Calculated properties

Task: estimate the PBEsol on HSE06 geometries result for the V_{In}-Hf_{In} associate in monoclinic IGZO (InGaZnO4) [P2/m] (Ga and Zn ordered in rows, charge -1, spin 1/2, on the In site with 6 O at a mean 2.19 Å and the In site with 6 O at a mean 2.19 Å, about C1 symmetry, nucleus: O with 1 Zn at 2.02 Å and 2 In at 2.23 Å, with the most spin).
Answer: ¹⁷O isotropic hyperfine coupling constant -20.7 MHz, ¹⁷O anisotropic hfi parameter (A∥ − a)/2 -81.6 MHz, ¹⁷O NQCC -7.87 MHz and net unpaired spin inside the atomic Voronoi polyhedron 0.572 electrons

Task: estimate the HSE06-D3(BJ)//r2SCAN+rVV10 result for the etch step (*N)SiF3 + HF(g) + HF(g) → *NH + HF(g) + SiF4(g) (HF breaking the last Si-N back bond, with a second HF as the proton's relay; once the site has reacted with 2 HF) on a-Si3N4 with coverages of 4.3 nm⁻² for F and 4.3 nm⁻² for NH (initial d(Si-F) = 1.57, 1.57, 1.58 Å and d(Si-N) = 1.68 Å at the reacting Si, 1.68 Å bond broken, cell area 1.16 nm²) (remark: its edge-sharing tetrahedra may be unusually reactive; one patch of a glass that a learned potential made; one site of one small amorphous model; the reference surface relaxed to a lower form; the surface is metastable, as it has a lower form).
Answer: calculated electronic gap of the thin product slab (surface states included, no gas-phase products present) 5.07 eV, vacuum-referenced energy of the slab's highest occupied state after reaction and desorption of any volatile product -6.41 eV and vacuum-referenced energy of the slab's lowest unoccupied state after reaction and desorption of any volatile product -1.34 eV

Q: What does DFT (r2SCAN) give for diffusion of Mo-site Al via Mo vacancies in body-centered cubic molybdenum (path: the lowest for long-range travel) (remark: a rival form or path lies close; the same calculation in PBEsol missed its lab check)?
A: The lowest principal value of the migration dipole tensor, P_saddle − ⟨P_ground⟩ with the ground state averaged over its orientations (positive when it dilates the lattice) is -4.6 eV, the intermediate principal value of the saddle-point elastic dipole tensor relative to the orientation-averaged ground state (positive = expansive) is 0.8 eV and the largest principal value of the saddle-point elastic dipole tensor relative to the orientationally averaged ground-state dipole tensor (positive for lattice expansion) is 2.9 eV.

Task: estimate the DFT (LDA) result for anatase TiO2 with 1 Ti replaced by Si in a supercell of 8 formula units ((001) epilayer with +2% biaxial strain, sp. gr. P-42m) (remark: not checked against measurements).
Answer: calculated bandgap 1.7 eV

Task: estimate the r2SCAN ΔSCF on r2SCAN+rVV10 geometries result for a surface Ru atom (bonded to 9 Ru, and to N of the adsorbate; 0.1 Å above the adsorbate-free surface's top heavy atom) beside intact adsorbed tBuNH2 on clean Ru(0001) (adsorbate coverage of 0.99 per nm²) (remark: its lab check passed, but had no case like this).
Answer: Ru 3d5/2 BE (vs. EF, one-point calibration to experiment) 279.82 eV, ruthenium 3d5/2 core-electron binding energy shift (ΔCEBE) from the same level in the substrate -0.18 eV, initial-state contribution to the substrate-referenced ruthenium 3d5/2 binding-energy shift -0.15 eV and relaxation contribution to the Ru 3d5/2 chemical shift with respect to the substrate peak -0.03 eV

Q: What does rev-vdW-DF2 give for the band of the rock of CH3 bonded to Si (the higher in wavenumber of 2 such; 3 modes per cell) at the reacting site after the step O-H* + SiMe3(NMe2) → O-SiMe3* + HNMe2 on OH-terminated amorphous Al2O3 (7.2 OH nm⁻²) (cell covering 1.1 square nanometres) (remark: not checked against measurements; one small patch, and a learned potential made the glass; the product may have lower forms)?
A: The infrared intensity per cell for polarization perpendicular to the surface is 61 km/mol.

Q: What does r2SCAN+rVV10 give for one Xe atom in Si28B6P4O75 model of BPSG with three B and two P for every 14 Si (at the bottleneck of one simulation cell, in a ring of 7 Si, 1 B, 3 P and 11 O atoms, centered 2.22 Å from the nearest atom of the unperturbed glass, shortest contact Xe–O 2.84 Å) (remark: not checked against measurements; the glass is a bond-switching model)?
A: The permeation activation energy EP (maximum along the most favorable pathway through the glass, measured from the free gas) is 1.55 eV, the diffusion activation energy ED (maximum along the most favourable pathway through the glass, measured from the most stable site) is 1.69 eV and the ZPE correction to the permeation barrier is 0.01 eV.

Q: What does DFT (LDA) give for Gd-doped layered hexagonal GaN (25% of cation sites, layers held flat) (relaxed lattice parameters and positions (zero stress), one Ga36Gd12N48 SQS, no configurational averaging) (remark: not checked against measurements)?
A: The energy relative to the wurtzite phase is 318.4 meV per formula unit.

Task: estimate the ωB97M-V/SMD//B3LYP-D4 with no outer waters result for aqueous [Bi(C2H8NO)(OH)(H2O)5]³⁺ (distorted pentagonal bipyramidal, singlet, ligand bound by 1 alcohol OH, protonated at amine N and coordinated alcohol O; ligand, in any protonation state: ethanolamine).
Answer: E(HOMO) -11.036 eV, ε_LUMO (orbital may be diffuse) 0.438 eV, solvation free energy (continuum model) -1723.1 kJ/mol and dipole moment about the center of mass 8.88 D

Q: What does harmonic transition-state theory on r2SCAN+rVV10//rev-vdW-DF2 give for the reaction SiCl4* → SiCl3* + Cl* on Si-terminated TaSi2(10-12) (remark: the same calculation in rev-vdW-DF2 missed its lab check on barriers)?
A: The log10(k1/s⁻¹), forward step, T = 200 °C is 6.2, the log10(k1/s⁻¹), forward step, T = 300 °C is 7.3, the log10(k1/s⁻¹), forward step, T = 400 °C is 8.0, the log10 kb (s⁻¹ per site, unit coverages) at 300 °C is -1.9 and the common logarithm of the reaction probability per molecule striking the surface from the gas at 300 °C is -5.1.

Q: What does detailed balance with unit sticking on RPBE//rev-vdW-DF2 give for AlCpCl2 adsorbed on Al-terminated θ-CuAl2(001) (remark: the same calculation in rev-vdW-DF2 missed its lab check on binding energies)?
A: The log10(k_des/s⁻¹) at 200 °C is 8.9, the log10(k_des/s⁻¹) at 300 °C is 10.2 and the log10(k_des/s⁻¹) at 400 °C is 11.1.

Task: estimate the PBEsol ΔSCF on r2SCAN+rVV10 geometries result for a C atom (in C7H19HfN2O; bonded to 3 H and O) of the adsorbed product of the step O-Hf(NEtMe)3* + MeOH → O-Hf(NEtMe)2(OMe)* + HNEtMe (earlier: Hf(NEtMe)4 binds at O-H and loses NEtMe as HNEtMe) on low-cristobalite SiO2 (101) facet terminated by single silanols at 4.9/nm² (adsorbate coverage of 0.61 per nm²) (remark: its lab check passed, but had no case like this; the product may have lower forms).
Answer: C 1s binding energy (referenced to the vacuum level of the adsorbate-free surface, calibrated to one measured line) 291.54 eV

Q: What does optB88-vdW//r2SCAN+rVV10 give for the reaction MoOF4 → MoOF3* + F* on clean W(110) (cell footprint 1.13 nm²) (remark: not checked against measurements; other bonds change too)?
A: The ΔE, separated reactants → adsorbed products is -4.30 eV.

Task: estimate the scalar-relativistic ωB97M-V result for an isolated Mo⁰–Ta⁰ atom pair (lowest-lying state found, central collision (b = 0), energy in the centre-of-mass frame) (remark: not checked against measurements).
Answer: r_min(E = 300 eV) 0.933 Å, r_min(E = 1000 eV) 0.706 Å and r_min(E = 3000 eV) 0.521 Å

Q: What does r2SCAN+rVV10 give for a Si₂Ge-back-bonded Ge dangling bond near the interface of SiO2 with strain-free Si0.25Ge0.75(001) (1.4 Å into the Si0.25Ge0.75 from interface 1, total charge 0, reaction: Ge• + H2 → Ge-H + H) (remark: one path at one site in one model; the released atom ends up bonded, not free; the same calculation in HSE06 missed its lab check)?
A: The relative energy of the initial state (zero: separated neutral dangling bond and H2 gas molecule) is 0.05 eV, the transition-state energy relative to the isolated neutral dangling bond and gas-phase H2 is 1.39 eV, the EFS − E(DB⁰) − E(H2, gas) is 0.28 eV and the asymptotic reaction energy (separated reactants to separated products) is 1.53 eV.

Q: What does r2SCAN-D4//ωB97X-D3(BJ) give for the gas-phase dissociation SnMe(CF3) → SnMe + CF3 (remark: not checked against measurements)?
A: The bond dissociation energy (BDE) at 0 K is 2.28 eV.

Q: What does r2SCAN ΔSCF on r2SCAN+rVV10 geometries give for a surface Si atom (bonded to 4 Si; 2.8 Å below the surface's top heavy atom; one of 9 alike) of Cl–Si(111) (one Si–Cl bond per top-layer atom)?
A: The Si 2p3/2 XPS binding energy on the vacuum scale with single-line experimental calibration is 104.90 eV, the silicon 2p3/2 core-electron binding energy shift (ΔCEBE) from the same level in the substrate is -0.17 eV, the initial-state contribution to the substrate-referenced silicon 2p3/2 binding-energy shift is -0.26 eV and the relaxation contribution to the Si 2p3/2 chemical shift with respect to the substrate peak is 0.09 eV.

Task: estimate the hybrid DFT (HSE06) result for the Cl_O defect in a-Ga-Zn-O (Ga/Zn = 1/5) (Fermi level at the conduction-band minimum, relative to ½Cl2 and ½O2) (remark: a learned potential made the glass; not checked against measurements; some of its traps are shallow in r2SCAN, and may ionise in a larger cell).
Answer: standard deviation of the formation energy over sites, charge state -1 0.59 eV

Task: estimate the DFT (r2SCAN) result for Sc,Nb-codoped polar orthorhombic ZrO2 (Pca2₁) with 3.12% Sc and 3.12% Nb on the cation sites (relaxed lattice parameters and positions (zero stress), one Zr30ScNbO64 SQS, no configurational averaging).
Answer: average clamped static dielectric constant 26.3, static dielectric constant for E ∥ a (long axis), clamped cell 22.2, b-axis static k value at fixed strain 28.5 and low-frequency dielectric constant along [001], the polar axis, at constant strain 28.3

Task: estimate the PBEsol on r2SCAN+rVV10 geometries result for SrTiO3 perovskite with 2 Ta on Ti sites and 1 strontium vacancy per 4 f.u. (most stable configuration found, fully relaxed, C2 symmetry, pseudocubic a ≤ b ≤ c) (remark: this method missed its lab check; its symmetry isn't settled).
Answer: electronic dielectric constant along a 5.82, ε^∞_bb 5.80 and high-frequency dielectric constant along c 5.82

Task: estimate the r2SCAN+rVV10 result for MeOH adsorbed on chlorinated rutile TiO2(110), with 2.6 terminal Cl and 2.6 bridging Cl per nm² (coverage 0.87 per nm², intact) (remark: not checked against measurements; depends on the slab's thickness).
Answer: electronic adsorption energy ΔE_ads, exothermic negative -1.51 eV

Task: estimate the ωB97M-V/C-PCM//B3LYP-D4 result for the aqueous cleavage of the Si-N bond of Si(CH2SiH3)(OH)2-NHSiH3 (a cluster model of SiCN) by OH⁻ (3 further explicit waters, etchant at 1 mol/L, associative path) (remark: this method missed its lab check; the change with temperature is unreliable; ωB97M-V's Si-N barriers are far below those from measured etch rates).
Answer: log₁₀(k_TST/s⁻¹) per bond (80 °C, [etchant] = 1 M) 1.9

Task: estimate the transition-state theory on r2SCAN+rVV10 result for pyridine adsorbed on native copper oxide modeled as Cu2O(100) with 5.6 bridging OH nm⁻² (1.43 nm² supercell, gas pressure 10 Pa) (remark: not checked against measurements).
Answer: log10(equilibrium coverage) of the molecularly adsorbed species at 250 °C, as a fraction of sites and with reactions neglected -5.5

Task: estimate the DFT (r2SCAN) result for Fd-3m diamond doped to a level of 1.4×10²¹/cm³ by replacing 0.781% of its C with N (ordered neutral dopants, r2SCAN lattice parameters of the pristine host, site symmetry 3m, spin-orbit coupling neglected) (remark: not checked against measurements; one dopant per cell can't show mixed charge states).
Answer: host-band free-carrier density normalised to the dopant density 0.00